DFT results

SevenNet-0 (machine-learned potential) gives rhombohedral Al1 Ga1 Lu1 O6 Sc1 (R3) an atomic volume of 10.8 A^3/atom.